Simulation summary

a free-standing (010) film of 6 cation layers cut from monoclinic (P21/c) Hf0.5Zr0.5O2, Hf and Zr in alternate planes, with 1 NH3 taken up on each face per 27 Å² cell by HSE06 on r2SCAN+rVV10 geometries (remark: this method missed its lab check; sensitive to the arrangement of H; the k-mesh can miss a band edge) => ionisation energy (from the bulk band edge, face with the higher vacuum level) 7.38 eV, ionisation energy (from the bulk band edge, face with the lower vacuum level) 7.33 eV
free-standing HfO2 slab (parent phase: monoclinic P21/c, orientation: (110), cation layers: 8), with 3 × (O replaced by NH) on each face per 38 Å² cell by one-shot HSE06 on r2SCAN+rVV10 orbitals and geometries (remark: not checked against measurements; sensitive to the arrangement of H; the k-mesh can miss a band edge) => ionisation energy (mean of both faces) 5.29 eV, electron affinity (mean of both faces) 1.09 eV, computed band gap (counting any surface states) 4.20 eV
substrate-free ultrathin film of anatase-type TiO2 (parent space group I41/amd, (001) orientation, 6 cation layers), 2×2 cell, with 1 × (3 O replaced by 2 N) on each face per 57 Å² cell by r2SCAN+rVV10 (remark: not checked against measurements; the k-mesh can miss a band edge) => ionisation energy (mean of both faces) 6.67 eV, electron affinity (mean of both faces) 4.63 eV, computed band gap (counting any surface states) 2.04 eV
a free-standing (100) film of 6 cation layers cut from monoclinic (P21/c) ZrO2, with 1 H2O taken up on each face per 28 Å² cell by HSE06 on r2SCAN+rVV10 geometries (remark: not checked against measurements; sensitive to the arrangement of H; the k-mesh can miss a band edge) => ionisation energy (mean of both faces) 7.71 eV, electron affinity (mean of both faces) 2.35 eV, computed band gap (counting any surface states) 5.36 eV
a free-standing (01-12) film of 8 cation layers cut from α (corundum, R-3c) Al2O3, indexed on a 4.8 × 4.8 × 13.0 Å cell, at +2% biaxial strain, bare by r2SCAN+rVV10 (remark: not checked against measurements; the k-mesh can miss a band edge) => ionisation energy (mean of both faces) 6.63 eV, electron affinity (mean of both faces) 1.86 eV, computed band gap (counting any surface states) 4.77 eV
free-standing HfO2 slab (parent phase: monoclinic P21/c, orientation: (-111), cation layers: 6), bare, doped with 2 Sc for Hf and 1 O vacancy per 44 Å² cell, dopants in the second cation layer by one-shot HSE06 on r2SCAN+rVV10 orbitals and geometries (remark: not checked against measurements; the k-mesh can miss a band edge) => ionisation energy (face near the dopants) 7.63 eV, ionisation energy (far face) 7.60 eV, electron affinity (face near the dopants) 2.74 eV, electron affinity (far face) 2.72 eV, computed band gap (counting any surface states) 4.88 eV
a free-standing (0001) film of 4 cation layers cut from wurtzite (P63mc) ZnO, 2×2 cell, with 2 × (F⁻ added on the positive face and H⁺ added on the negative face) per 36 Å² cell by r2SCAN+rVV10 (remark: the same calculation in HSE06 missed its lab check; sensitive to the arrangement of H; the k-mesh can miss a band edge) => ionisation energy (from the bulk band edge, polarization's positive face) 6.83 eV, ionisation energy (from the bulk band edge, polarization's negative face) 4.96 eV
(110) slab in vacuum with 10 cation layers cleaved from bulk rock-salt MgO (space group Fm-3m), 2×2 cell, with 5 H2O taken up on each face per 50 Å² cell by r2SCAN+rVV10 (remark: not checked against measurements; some molecules are loosely bound and turn easily; sensitive to the arrangement of H; the k-mesh can miss a band edge) => ionisation energy (mean of both faces) 6.70 eV, electron affinity (mean of both faces) 1.45 eV, computed band gap (counting any surface states) 5.25 eV
a free-standing (01-12) film of 7 cation layers cut from α (corundum, R-3c) Ga2O3, indexed on a 5.0 × 5.0 × 13.4 Å cell, bare by r2SCAN+rVV10 (remark: not checked against measurements; the k-mesh can miss a band edge) => ionisation energy (face with the higher vacuum level) 7.56 eV, ionisation energy (face with the lower vacuum level) 6.24 eV, electron affinity (face with the higher vacuum level) 5.27 eV, electron affinity (face with the lower vacuum level) 3.95 eV, computed band gap (counting any surface states) 2.29 eV